First-principles data

indium gallium nitride (InGa2N3) (Cmc2_1, no. 36), (100) face, 14.9 Å thin film by HSE06@PBE -> ionization energy 6.84 eV